crystal & space group & case & method & result & measured \\
\hline
LiTbS$_{2}$ & R$\bar{3}$m, rhombohedral & - & r2SCAN & density 4.64 g/cm³; energy above competing phases -50 meV/atom & - \\
beta-SbO2 & C2/c & - & r2SCAN+rVV10 & density 6.72 g/cm³; energy above competing phases -92 meV/atom; cohesive energy 4.40 eV/atom & SbO2 (cervantite, Pna21): density = 6.64 g/cm³; SbO2 (phase not stated): cohesive energy = 4.1853 eV per atom (0 K) \\
F6 Na2 Th1 & No. 150 & - & r2SCAN & density 5.54 g/cm³; energy above competing phases -34 meV/atom; cohesive energy 5.32 eV/atom & - \\
RbNa$_{2}$SbS$_{4}$ & I$\bar{4}$2m, tetragonal & - & PBE & density 2.67 g/cm³; energy above competing phases -23 meV/atom; cohesive energy 3.08 eV/atom & - \\
NaAgI$_{2}$ & P4/mmm, tetragonal & - & r2SCAN & density 5.20 g/cm³; energy above competing phases 37 meV/atom; cohesive energy 2.48 eV/atom & - \\
MnU4N5 & Immm & - & r2SCAN & density 12.97 g/cm³; energy above competing phases 32 meV/atom; cohesive energy 6.31 eV/atom; states at Fermi level 0.52 per eV per atom & - \\
CaNiBi & Pnma, orthorhombic & NM calculation & r2SCAN & density 7.73 g/cm³; cohesive energy 3.51 eV/atom; states at Fermi level 0.57 per eV per atom & - \\
YPt$_{2}$Al & Pnma, orthorhombic & - & r2SCAN & density 11.55 g/cm³; energy above competing phases 39 meV/atom; cohesive energy 6.01 eV/atom; states at Fermi level 0.50 per eV per atom & - \\
tetragonal TlInTe2 & I4/mcm & - & r2SCAN & density 6.99 g/cm³; energy above competing phases -74 meV/atom; cohesive energy 2.75 eV/atom & - \\
Cs2Mn7Sb4Te2 & Cmm2 & - & r2SCAN+rVV10 & density 5.26 g/cm³; cohesive energy 3.28 eV/atom & - \\
Na3VS4 & P-421c & - & PBE & density 2.29 g/cm³; energy above competing phases 25 meV/atom; cohesive energy 3.65 eV/atom & - \\
Ca2AuP2 & P4/mbm & - & r2SCAN & density 5.45 g/cm³; energy above competing phases 200 meV/atom; cohesive energy 3.79 eV/atom; states at Fermi level 0.40 per eV per atom & - \\
TlBiF$_{6}$ & Amm2, orthorhombic & - & r2SCAN & density 8.65 g/cm³; energy above competing phases 35 meV/atom; cohesive energy 3.48 eV/atom & - \\
CdCl2-type CoCl2 & R-3m & - & r2SCAN+rVV10 & density 3.51 g/cm³; energy above competing phases -230 meV/atom; cohesive energy 3.61 eV/atom & density = 3.36 g/cm³ (hexagonal, 298 K), cohesive energy = 3.47 eV per atom \\
TmPt & Pm$\bar{3}$m, cubic & - & PBE & density 14.75 g/cm³; energy above competing phases 54 meV/atom; states at Fermi level 0.51 per eV per atom & - \\
Fe2CoPdN & P4/mmm & - & r2SCAN & density 8.59 g/cm³; energy above competing phases 28 meV/atom; cohesive energy 4.73 eV/atom; states at Fermi level 0.53 per eV per atom & - \\
KAlSbCl$_{7}$ & R3, rhombohedral & - & PBE & density 1.94 g/cm³; energy above competing phases 26 meV/atom; cohesive energy 3.13 eV/atom & - \\
orthorhombic Cu2GeSe3 & Imm2 & - & r2SCAN+rVV10 & density 5.68 g/cm³; cohesive energy 3.69 eV/atom; states at Fermi level 0.114 per eV per atom & density = 5.57 g/cm³ \\
InI & Pm$\bar{3}$m, cubic & - & r2SCAN+rVV10 & density 5.57 g/cm³; energy above competing phases 60 meV/atom; cohesive energy 2.51 eV/atom & InI (Cmcm): density = 5310 kg/m³, cohesive energy = 2.35 eV per atom \\
IrTeBr & P3m1, trigonal & - & r2SCAN+rVV10 & density 8.70 g/cm³; energy above competing phases 35 meV/atom; cohesive energy 4.17 eV/atom & - \\
KNaCaSn & F$\bar{4}$3m, cubic & - & r2SCAN & density 2.99 g/cm³; energy above competing phases 35 meV/atom; cohesive energy 2.18 eV/atom & - \\
CsGaCl$_{4}$ & I4$_{1}$/a, tetragonal & - & r2SCAN+rVV10 & density 2.90 g/cm³; energy above competing phases 30 meV/atom; cohesive energy 3.33 eV/atom & - \\
CuNi$_{2}$O$_{3}$ & Immm, orthorhombic & - & r2SCAN+U & density 6.89 g/cm³; energy above competing phases 98 meV/atom; states at Fermi level 0.69 per eV per atom & - \\
Y$_{2}$Se$_{3}$ & P$\bar{3}$m1, trigonal & - & r2SCAN+rVV10 & density 4.83 g/cm³; cohesive energy 5.47 eV/atom & Y2Se3 (Fddd): density = 5.13 g/cm³ \\